{"compound": "HfZrO4", "space_group": "P-1", "system": "Se on O's site, an ordered alloy, on the 2i site with 1 Hf + 2 Zr + 1 O neighbours at a mean 2.20 Å", "method": "HSE", "remark": "this charge state isn't settled", "nearest-neighbor Se-Hf distance (charge state 0) [Å]": 2.46, "off-centre displacement of the Se atom at charge 0 [Å]": 0.85, "nearest-neighbor Se-Hf distance (charge state -2) [Å]": 2.46, "off-centre displacement of the Se atom at charge -2 [Å]": 1.27}